PBEsol predicts that a neutral Ni-on-Ta antisite defect (NiTa) (14-fold site) in Ni$_3$Ta$_4$ (Cmmm) (supercell size: 28 atoms, chemical potential limit: Ni-rich) has an E$_f$ of -0.34 eV.
r2SCAN predicts that Al$_3$Mn$_4$Ta (P4/mmm) has an a of 3.140 angstrom, a lattice constant c of 11.71 angstrom, a ρ$_{calc}$ of 6.926 g/cm3, a mean nearest-neighbour distance of 2.653 angstrom and a minimum atomic pair distance r$_{min}$ of 2.651 angstrom.
r2SCAN predicts that the (1 1 0) surface plane of Cu$_5$Ni$_4$ (I4/mmm) (slab thickness = 10.5 Å) has a net magnetization of 0.26 Bohr magnetons per atom.
HSE06 predicts that CaPd2PAs (I4mm) has a calculated energy gap of 0.00 eV.
EAM (force field) gives PdPtZr$_6$ (I4/mmm) a bulk modulus of 119 GPa.
PBEsol predicts that Zr4TaNb4V3N4 (I4mm) has a heat of formation of -0.95 eV atom⁻¹.
HSE06 gives NbAlO$_4$ (I4$_1$md) a calculated E$_g$ (direct) of 3.758 eV.
LDA gives TaAu5 (P4/mmm) a DOS within ~0.2 eV of E$_F$ of 0.487 states/eV per atom.
HSE06 predicts that Al$_3$PtTaTi (Amm2) has a calculated energy gap of 0.00 eV.
MS0 gives the (1 0 0) surface plane of NiCs$_2$H$_4$ (I4/mmm) (slab thickness = 12.2 Å) (remark: doubtful: it includes the strain energy of another functional's geometry) an E$_{surf}$ of 0.20 J/m2.
HSE06 predicts that the (0 1 0) surface plane of Pd$_5$Se (C2/m) (slab thickness = 10.8 Å) has a calculated energy gap of 0.00 eV.
HSEsol predicts that a (110) surface slab of AgAu$_8$ (film thickness ~12 Å, {100}-oriented with respect to the parent cubic axes, Pt in place of the outermost Au) has a calculated energy gap of 0.00 eV.